Formula; Space group; Method; Remark; Result
YScNb2O8; I-4; r2SCAN; -; "median of the energy distribution of optical transitions 8.121 eV; YNbO4–ScNbO4 mixing energy (I41/a endmembers as reference) 13.21 meV/atom"
YGa3Al2N6; P2; PBEsol; doubtful: it relaxed to a cell whose proportions differ from the given one's by over 8%; median of the energy distribution of optical transitions 6.619 eV
2H-silicon carbide; -; MGGAC; -; median of the energy distribution of optical transitions 8.647 eV
BeHgPb2S4; P-42m; HSE06+BSE; -; median of the energy distribution of optical transitions 3.991 eV
ordered CuIn0.5Al0.5S2; Fmm2; PBEsol; -; median of the energy distribution of optical transitions 4.864 eV
tetragonal silicon disulfide; -; LAK; -; median of the energy distribution of optical transitions 7.234 eV
ST12 silicon; -; HSE06; -; median of the energy distribution of optical transitions 3.746 eV
CaMgSn2P4O16; C2/m; r2SCAN; -; "median of the energy distribution of optical transitions 12.46 eV; CaSnP2O8–MgSnP2O8 mixing energy (C2/m endmembers as reference) 22.02 meV/atom"